Calculated properties

| Formula | Space group | System | Functional | Result |
|---|---|---|---|---|
| intermetallic Zr8CuRuRh2 | I4/mmm | - | WC | electronic density of states near the Fermi level (within about 0.4 eV) 0.827 states/eV per atom |
| rubidium silver aluminum fluoride (RbAgAlF6) | C2 | - | SOGGA | electronic density of states near the Fermi level (within about 0.2 eV) 0.730 states/eV per atom |
| magnesium cadmium mercury sulfide (MgCdHg3S5) | R3m | -3% biaxial strain in the (10-10) plane | BEEF-vdW | atomic volume 26 Å3/atom |
| Al3B2As5 | R3m | -2.4% biaxial strain in the (10-10) plane | r2SCAN | E_strained − E_unstrained 14.68 meV atom⁻¹; average in-plane stress (tensile positive) -5.253 GPa |